Calculated properties

At the HSE06 level, interstitial Ru in monoclinic HfO2 (P21/c) (charge +2, spin 1, about Ci symmetry, nucleus: O with 4 Hf at 2.18 to 2.29 Å, 2.64 Å from the atom with the most spin, mean of 2 alike) (remark: the ground state is unsure; the sign means little, as η is near 1) shows a ¹⁷O quadrupolar coupling constant C$_Q$ of 1.34 MHz and an EFG asymmetry parameter η of 0.92.
According to HSE06 on r2SCAN geometries, an O atom (bonded to 2 Ga and 1 Zn; 3.61 Å from the defect) at an O vacancy (charge 0; the missing O was bonded to 1 In and 2 Zn; nearest metals In at 1.7 Å, Zn at 1.7 Å, Zn at 2.9 Å, Ga at 3.1 Å and Ga at 3.3 Å) in amorphous InGaZnO4 of low density (5.24 g/cm³) (remark: such values missed their lab check; a learned potential made the glass) has a C_Q(¹⁷O) of 5.64 MHz.
According to r2SCAN ΔSCF on r2SCAN+rVV10 geometries, a surface Si atom (bonded to 3 Co and 3 Si, and to Co of the adsorbate; 0.1 Å above the adsorbate-free surface's top heavy atom) beside reacted Co2(CO)8 (split into 2 × C4CoO4 (on Co and Si)) on clean CoSi$_2$(111) surface with Si–Co–Si trilayer termination (coverage 0.91 per nm²) (remark: its lab check passed, but had no case like this; other products may be lower) has a Si 2p3/2 binding energy (referenced to the Fermi level, calibrated to one measured line) of 99.08 eV, a Si 2p3/2 CLS relative to the substrate component of -0.31 eV, an initial-state term of ΔE$_B$(Si 2p3/2) relative to the substrate line of -0.11 eV and a Si 2p3/2 final-state shift vs. the substrate line of -0.20 eV.
At the HSE06 level, interstitial C next to interstitial H in 4H-SiC (P63mc) (in its lowest form at each charge) (remark: not checked against measurements) shows a lowest principal elastic dipole moment at charge 0 (positive sign: defect expands the lattice) of 12.7 eV, an intermediate eigenvalue of the elastic dipole tensor in charge state 0 (positive for lattice expansion) of 14.5 eV and a highest principal component of the elastic dipole tensor, P$_{max}$ (charge state 0, positive for expansion of the host) of 34.8 eV.
According to r2SCAN on HSE06 geometries, a nearest-neighbor Sn$_\text{Si}$–C$_\text{O}$ pair in low quartz (SiO$_2$) (charge -1, spin 1/2, about C1 symmetry, nucleus: O with 2 Si at 1.60 to 1.64 Å, 2.81 Å from the atom with the most spin) (remark: in a test radical the isotropic part was over 25% off the all-electron value) has a Fermi contact hyperfine coupling a$_{iso}$ of ¹⁷O of -9.87 MHz and an electron–nuclear dipolar coupling constant T for ¹⁷O (A∥ = A$_{iso}$ + 2T) of -6.06 MHz.
According to HSE06 on r2SCAN geometries, a Zn atom (neighbours O at 1.97, 1.98 and 2.17 Å; H at 1.53 Å; nearest metal Zn at 2.83 Å; 1.53 Å from the defect) at interstitial H (charge -1; as H on metal; nearest metals Zn at 1.5 Å, In at 2.0 Å, In at 3.3 Å, Zn at 3.6 Å and In at 3.7 Å) in amorphous oxide with a metal composition of In:Ga:Zn = 1:1:2 (remark: such values missed their lab check; a learned potential made the glass; usually not the lowest form at this charge; includes a lasting rearrangement of the glass) has a zinc-67 quadrupolar coupling C_Q of -36.7 MHz and an EFG asymmetry parameter η of 0.78.
At the r2SCAN+rVV10//rev-vdW-DF2 level, adsorbed Ru(CH$_3$C(CH)CHC(CH$_2$)CH$_3$) on Ru(0001) (remark: the same calculation in rev-vdW-DF2 missed its lab check) shows an E$_{form}$ (ref. Ru(s), CH$_4$(g), H$_2$(g)) of 6.43 eV.
At the r2SCAN+rVV10 level, one HF molecule in porous organosilicate glass (SiCOH) with two methyl groups to three Si (modelled as Si27C18O45H54) (at one cell's lowest site, centred 2.54 Å from the nearest atom of the undisturbed glass, closest contact H to O 1.69 Å) (remark: not checked against measurements; the glass is a bond-switching model) shows an insertion energy (from the gas phase, negative when bound) of -0.51 eV and a zero-point energy correction to the solution energy of 0.07 eV.
According to r2SCAN-D4//ωB97X-D3(BJ), gaseous AlMe2Et (name: ethyldimethylaluminium) has an adiabatic ionisation energy of 8.07 eV.
According to ωB97M-V/SMD//B3LYP-D4, Si-O bond breaking by H$_2$O$_2$(aq), without O-O scission, in SiO$_2$ modeled as a Si(OSiH$_3$)$_2$F-OSiH$_3$ cluster (3 further explicit waters, etchant at 1 mol/L, associative path) (remark: this method missed its lab check; the change with temperature is unreliable) has a ΔG‡ at 80 °C (maximum rise in G from the reactants or any prior minimum) of 91.8 kJ/mol and a log10 of the reaction rate per bond in 1/s from the Eyring equation at 80 °C with 1 M etchant of -0.7.
According to transition-state theory on optB88-vdW//r2SCAN+rVV10, the reaction Mo(MeCp)(CO)2(NO) → O* + C8H7MoNO2* (Mo(MeCp)(CO)2(NO) = dicarbonyl(methylcyclopentadienyl)(nitrosyl)molybdenum) at a full inhibitor layer of acetic acid (bound by AcOH → C2H3O2* + ½ H2; 7.4 per nm²), less one molecule per cell, on clean (110) facet of W (1.48 nm² cell, gas at 10 Pa) (remark: not checked against measurements; with estimated vibrations) has an Arrhenius activation energy for reaction from the adsorbed state (250 °C) of 1.58 eV, a log10[k(250 °C)/s⁻¹] for the adsorbed precursor state reacting of -6.4 and a log10 of the reaction probability at 250 °C of -19.4.
According to PBEsol, an Ag cluster with 5 atoms on θ-TaN(0001), the next N sites being fully occupied by NH (lowest form found, unreacted with the surface) (remark: the same calculation in r2SCAN+rVV10 missed its lab check; a larger cell may hold a lower, longer shape; an idealized termination) has an average adatom–adatom binding energy per atom of the cluster, isolated-adatom reference (positive = attractive) of 1.21 eV, a detachment energy of one atom to an isolated adatom of 1.68 eV, an excess energy per atom relative to the bulk metal of 1.37 eV, an E$_b$ = (E$_{slab}$ + n E$_{atom}$ − E$_{cluster}$/slab)/n of 1.71 eV and an E_3 + E_2 − E$_N$ (adsorbed clusters, N the total number of atoms) of 1.38 eV.